{"compound": "rhombohedral TlSr₂AtO₆", "space_group": "R3, #146", "method": "HSE06", "calculated electronic band gap [eV]": 1.7}
{"compound": "orthorhombic Ca₅BC₄Cl₃", "space_group": "Cmcm, #63", "method": "HSE06", "calculated electronic band gap [eV]": 1.4}